With r2SCAN, we obtain for Lu2CrTh3O12 (P-42m) a free path beyond which half of the heat is carried at 300 K by the Boltzmann equation in r2SCAN of 15.9 nm, a mean lattice thermal conductivity with one isotope of each element at 300 K by the Boltzmann equation in r2SCAN of 5.55 W/(m K) and a share of the heat-carrying phonons' scattering that is by four-phonon collisions at 300 K by the Boltzmann equation in r2SCAN of 9.6 %. With r2SCAN+rVV10, we obtain for zavaritskite (BiOF) (P4/nmm) a density of 9.45 g/cm³, an energy above competing phases of -33 meV/atom and a cohesive energy of 4.11 eV/atom. Experiment gives BiOF (P4/nmm) a density of 9.21 g/cm³ (zavaritskite, calculated from X-ray cell). With r2SCAN+rVV10, we obtain for Pb2 Te1 Zr5 (Cmcm) a density of 9.03 g/cm³, an energy above competing phases of 29 meV/atom, a cohesive energy of 5.32 eV/atom and a states at Fermi level of 0.54 per eV per atom. Calculations on ScV4C4H(001) surface (I4/m) with r2SCAN yield a work function of 3.67 eV.